With r2SCAN+rVV10, we obtain for Tl₅Os₂Br₁₂ in P1̄ a volume of 34 Å³/atom. Calculations on Sr₂Co(OH)₆ in P2₁/c with r2SCAN+U yield a Neel temperature of 1.4 K, a mean field temperature of 2.7 K and a Curie Weiss temperature of -5.3 K. With HSE06, we obtain for TaI₂Br₅ in I4mm a calculated band gap of 0.0 eV. With r²SCAN, we obtain for TiPd₂Zn in Pmmn a resistivity times mean free path along worst axis of 17.6 ×10⁻¹⁶ Ω m².